Compound  System  Functional  Remark  Result
silicon  Mo in an interstitial position (Mo_i), energetically preferred configuration in each charge state  HSE06  -  transition level above the valence band top at a hydrostatic volume change of -1.5% (+1/0) 0.278 eV; transition level above the valence band top at a hydrostatic volume change of +1.5% (+1/0) 0.319 eV; transition level above the valence band top at -2% biaxial strain in the (001) plane in the most favourable orientation (+1/0) 0.173 eV; transition level above the valence band top at +2% biaxial strain in the (001) plane in the most favourable orientation (+1/0) 0.169 eV; transition level above the valence band top at -1% strain under uniaxial stress along [110] in the most favourable orientation (+1/0) 0.217 eV; transition level above the valence band top at +1% strain under uniaxial stress along [110] in the most favourable orientation (+1/0) 0.269 eV
diamond (carbon)  substitutional Se impurity (SeC), energetically preferred configuration in each charge state  HSE06  -  transition level above the valence band top at a hydrostatic volume change of -1.5% (+2/+1) 2.945 eV; transition level above the valence band top at a hydrostatic volume change of +1.5% (+2/+1) 2.882 eV; transition level above the valence band top at -2% biaxial strain in the (001) plane in the most favourable orientation (+2/+1) 2.760 eV; transition level above the valence band top at +2% biaxial strain in the (001) plane in the most favourable orientation (+2/+1) 2.358 eV; transition level above the valence band top at -1% strain under uniaxial stress along [110] in the most favourable orientation (+2/+1) 2.815 eV
α-alumina  Si replacing Al (SiAl), energetically preferred configuration in each charge state  HSE06  not checked against measurements  transition level above the valence band top at a hydrostatic volume change of -1.5% (+1/-1) 7.215 eV; transition level above the valence band top at a hydrostatic volume change of +1.5% (+1/-1) 6.931 eV; transition level above the valence band top at -2% biaxial strain in the (001) plane (+1/-1) 7.364 eV; transition level above the valence band top at +2% biaxial strain in the (001) plane (+1/-1) 6.547 eV; transition level above the valence band top at -1% strain under uniaxial stress along [100] (+1/-1) 7.124 eV; transition level above the valence band top at +1% strain under uniaxial stress along [100] (+1/-1) 6.981 eV
aluminum nitride  Ir replacing Al (IrAl), energetically preferred configuration in each charge state  HSE06  not checked against measurements  transition level above the valence band top at a hydrostatic volume change of -1.5% (+2/+1) 1.568 eV; transition level above the valence band top at a hydrostatic volume change of +1.5% (+2/+1) 1.576 eV; transition level above the valence band top at -2% biaxial strain in the (001) plane (+2/+1) 1.797 eV; transition level above the valence band top at +2% biaxial strain in the (001) plane (+2/+1) 1.351 eV; transition level above the valence band top at -1% strain under uniaxial stress along [100] in the most favourable orientation (+2/+1) 1.573 eV; transition level above the valence band top at +1% strain under uniaxial stress along [100] in the most favourable orientation (+2/+1) 1.493 eV